Simulation summary

amorphous SiO<sub>2</sub> film surface with an areal OH density of 4.1/nm², reaction O-H* + Mo(MeCp)(CO)2(NO) → O-Mo(CO)2(NO)* + MeCpH (Mo(MeCp)(CO)2(NO) = dicarbonyl(methylcyclopentadienyl)(nitrosyl)molybdenum) at a full inhibitor layer of (dimethylamino)trimethylsilane (bound by SiMe3(NMe2) + H* → SiC3H9* + C2H7N; 2.8 per nm²), cell footprint 1.45 nm² by r²SCAN+rVV10 (remark: not checked against measurements; a higher saddle may lie on the way; a structure isn't fully relaxed; from a constrained structure, not a true saddle; one patch of a glass that a learned potential made; the slab has a lower form) => ΔE<sub>TS</sub> (vs. separated reactants) 3.01 eV, transition-state energy relative to the adsorbed state 3.58 eV, shift of the transition-state energy by the inhibitor, inhibited less uninhibited surface, each at its best site 2.39 eV
amorphous HfO2 with 6.7 OH per nm², reaction O-H* + HfCl4 → O-HfCl3* + HCl at a full inhibitor layer of phenylphosphonic acid (bound by PhPO3H2 + OH* → PC6H5O3* + H* + H2O; 3.3 per nm²), less one molecule per cell,, 1.19 nm² cell by rev-vdW-DF2//r²SCAN+rVV10 (remark: not checked against measurements; from a constrained structure, not a true saddle; one patch of a glass that a learned potential made; the true top may be higher) => ΔE<sub>TS</sub> (vs. separated reactants) -0.19 eV, transition-state energy relative to the adsorbed state 1.11 eV, shift of the transition-state energy by the inhibitor, inhibited less uninhibited surface, each at its best site 1.13 eV
Ru(0001) (clean surface), reaction [C4H9S]* + TiI4 → I* + [C4H9S]TiI3 at a full inhibitor layer of butanethiol (bound by BuSH → C4H9S* + ½ H2; 5.7 per nm²), cell footprint 1.57 nm² by rev-vdW-DF2//r²SCAN+rVV10 (remark: not checked against measurements; a higher saddle may lie on the way; an inhibitor lifts off the surface, over an unknown barrier; includes a rearrangement of the surface; the top may be a constrained point on the way into the layer) => ΔE<sub>TS</sub> (vs. separated reactants) 2.06 eV
a-WO<sub>3</sub> with 4.1 OH/nm² (W native oxide model), reaction MoCl5 → MoCl4* + Cl* at a full inhibitor layer of ethanol (bound by EtOH + OH* → C2H5O* + H2O; 3.4 per nm²), less one molecule per cell,, cell footprint 1.46 nm² by rev-vdW-DF2//r²SCAN+rVV10 (remark: not checked against measurements; a lower path may exist; one patch of a glass that a learned potential made; the top may be a constrained point on the way into the layer) => ΔE<sub>TS</sub> (vs. separated reactants) -0.56 eV, transition-state energy relative to the adsorbed state 0.31 eV, shift of the transition-state energy by the inhibitor, inhibited less uninhibited surface, each at its best site -0.01 eV
bare TiN(100), reaction Mo(CO)6 → Mo(CO)5* + CO* at a full inhibitor layer of methanesulfonic acid (bound by MeSO3H → CH3SO3* + ½ H2; 5.6 per nm²), less one molecule per cell,, 1.78 nm² cell by optB88-vdW//r²SCAN+rVV10 (remark: not checked against measurements; a surface atom is drawn up, over an unknown barrier; from a constrained structure, not a true saddle; its electronic state is in doubt) => ΔE<sub>TS</sub> (vs. separated reactants) 3.35 eV, transition-state energy relative to the adsorbed state 4.34 eV, shift of the transition-state energy by the inhibitor, inhibited less uninhibited surface, each at its best site 4.16 eV
W(110) (clean surface), reaction [C4H9S]* + Ta(NtBu)(NMe2)3 → NMe2* + [C4H9S]Ta(NtBu)(NMe2)2 (Ta(NtBu)(NMe2)3 = (tert-butylimido)tris(dimethylamido)tantalum) at a full inhibitor layer of butanethiol (bound by BuSH → C4H9S* + ½ H2; 6.1 per nm²), cell footprint 1.48 nm² by rev-vdW-DF2//r²SCAN+rVV10 (remark: not checked against measurements; an inhibitor lifts off the surface, over an unknown barrier; from a constrained structure, not a true saddle) => ΔE<sub>TS</sub> (vs. separated reactants) 9.15 eV, transition-state energy relative to the adsorbed state 9.67 eV
Cu(111) (clean surface), reaction [C3H2N2]H* + Ru(EtCp)2 → [C3H2N2]Ru(EtCp)* + EtCpH (Ru(EtCp)2 = bis(ethylcyclopentadienyl)ruthenium) at a full inhibitor layer of imidazole (bound by imidazole → C3H3N2* + ½ H2; 6.1 per nm²), less one molecule per cell,, cell footprint 1.48 nm² by r²SCAN+rVV10 (remark: not checked against measurements; a higher saddle may lie on the way; a spectator ligand has slipped on or left its metal; an unconfirmed saddle) => ΔE<sub>TS</sub> (vs. separated reactants) 3.02 eV, transition-state energy relative to the adsorbed state 3.81 eV
hydroxylated rutile SnO<sub>2</sub>(110) surface, terminal OH density 4.7 nm⁻² and bridging OH density 4.7 nm⁻², reaction O-H* + MoCl5 → O-MoCl4* + HCl at a full inhibitor layer of (dimethylamino)trimethylsilane (bound by SiMe3(NMe2) + H* → SiC3H9* + C2H7N; 2.3 per nm²), less one molecule per cell,, cell footprint 1.29 nm² by r²SCAN+rVV10 (remark: not checked against measurements; sensitive to the slab's thickness) => ΔE<sub>TS</sub> (vs. separated reactants) -0.58 eV, transition-state energy relative to the adsorbed state 0.85 eV, shift of the transition-state energy by the inhibitor, inhibited less uninhibited surface, each at its best site 0.61 eV, energy change of reaction from isolated reactants to adsorbed products -1.39 eV, energy of the separated products relative to the separated reactants -1.15 eV
clean CoSi<sub>2</sub>(111) terminated by a Si-Co-Si trilayer, reaction Ru(tmm)(CO)3 → Ru(tmm)(CO)2* + CO* (Ru(tmm)(CO)3 = tricarbonyl(trimethylenemethane)ruthenium) at a full inhibitor layer of aniline (bound by aniline → C6H6N* + H*; 3.6 per nm²), cell footprint 1.10 nm² by r²SCAN+rVV10 (remark: not checked against measurements; a structure isn't fully relaxed; from a constrained structure, not a true saddle; the true top may be higher) => ΔE<sub>TS</sub> (vs. separated reactants) 1.40 eV, transition-state energy relative to the adsorbed state 2.02 eV, shift of the transition-state energy by the inhibitor, inhibited less uninhibited surface, each at its best site 3.39 eV
bare amorphous Al<sub>2</sub>O<sub>3</sub> surface, reaction Ru(tmm)(CO)3 → Ru(tmm)(CO)2* + CO (Ru(tmm)(CO)3 = tricarbonyl(trimethylenemethane)ruthenium) at a full inhibitor layer of (dimethylamino)trimethylsilane (bound by SiMe3(NMe2) → SiC4H12N* + CH3*; 0.9 per nm²), cell footprint 1.11 nm² by optB88-vdW//r²SCAN+rVV10 (remark: not checked against measurements; an unconfirmed saddle; one patch of a glass that a learned potential made) => ΔE<sub>TS</sub> (vs. separated reactants) 0.37 eV, transition-state energy relative to the adsorbed state 1.47 eV, shift of the transition-state energy by the inhibitor, inhibited less uninhibited surface, each at its best site 0.50 eV
Si(100)-(2×1), with one Cl on each dimer atom, reaction Mo(PhEt)2 → Mo(PhEt)* + PhEt (Mo(PhEt)2 = bis(ethylbenzene)molybdenum), 1.18 nm² cell by r²SCAN+rVV10 (remark: this method missed its lab check on barriers; a lower path may exist; a structure isn't fully relaxed; from a constrained structure, not a true saddle; its electronic state is in doubt) => ΔE<sub>TS</sub> (vs. separated reactants) 1.10 eV
Mo(110) (clean surface), reaction AlCl3 → AlCl2* + Cl* at a full inhibitor layer of butanethiol (bound by BuSH → C4H9S* + ½ H2; 5.9 per nm²), less one molecule per cell,, cell footprint 1.54 nm² by rev-vdW-DF2//r²SCAN+rVV10 (remark: not checked against measurements; the top may be a constrained point on the way into the layer) => ΔE<sub>TS</sub> (vs. separated reactants) 0.20 eV, shift of the transition-state energy by the inhibitor, inhibited less uninhibited surface, each at its best site 2.63 eV